Computed values

Crystal & Symmetry & System & Functional & Remark & Result \\
\hline
IGZO (InGaZnO₄) & P2/m, #10 & Li_Zn–Va_O, cations ordered, energetically most favourable configuration at each charge & r²SCAN & one charge would lose its carrier to a band; not checked against measurements & transition level above valence band (+1/-1) 1.88 eV; pressure coefficient of the transition level's height above the valence band (+1/-1) -9 meV/GPa; pressure coefficient of the transition level's depth below the conduction band (+1/-1) 29 meV/GPa \\
surface reaction CH₃C(CH₂)CH₂(ads) → tmm(ads) + H(ads) on Ru(101̄1) & - & tmm: trimethylenemethane & RPBE//rev-vdW-DF2 & - & activation barrier from the adsorbed reactant 0.56 eV \\
amorphous SiO2 with 4.1 OH per nm² & - & reaction O-H* + Hf(OtBu)4 → O-Hf(OtBu)3* + tBuOH (Hf(OtBu)4 = tetrakis(tert-butoxo)hafnium) at a full inhibitor layer of acetic acid (bound by AcOH + OH* → C2H3O2* + H2O; 3.4 per nm²), less one molecule per cell,, 1.45 nm² cell & r2SCAN+rVV10 & not checked against measurements; one patch of a glass that a learned potential made; the slab has a lower form & reaction energy (from the separated reactants to the adsorbed products) -1.43 eV \\
monoclinic hafnia & - & Al_Hf–N_O, most stable geometry for each charge state & HSE & the pair may not be bound; not checked against measurements & relaxation volume (charge -2, Fermi level at the valence band top) -1.0 Å³; relaxation volume (charge -2, Fermi level at the conduction band bottom) -1.2 Å³; slope of the formation energy with tensile biaxial strain in the (001) plane (charge -2, Fermi level at the valence band top) 48 meV/%; slope of the formation energy with tensile strain under uniaxial stress along [100] (charge -2, Fermi level at the valence band top) -78 meV/% \\